Zr4TeSSe6 in Pm, no. 6 | HSE06+D3(BJ) (remark: doubtful: it includes the strain energy of another functional's geometry) | energy of mixing ΔE_mix (reference states: Zr2SSe3 and Zr2TeSe3, both in space group Pmn21) 0.998 meV atom⁻¹